DFT results

[RPBE//r2SCAN+rVV10] reorganized amorphous InGaZnO4 surface with OH termination after HCl adsorption to a coverage of 6.9 nm⁻², removal of one surface atom as InCl3(g), 1.16 nm² surface cell (remark: not checked against measurements; a rebuilt layer, which a real surface needn't reach; an upper bound; one patch of a glass that a learned potential made): lowest removal energy found among the sites, with any ligands supplied by the surface = 1.37 eV